Calculated properties

Calculations on Mg$_{Si}$-P$_{Si}$ in 4H-silicon carbide (P6$_{3}$mc) (4H structure, charge state 0, defect point group C1) with RPBE at r2SCAN's lattice yield a minimum P-C bond distance at the defect site of 1.746 Å.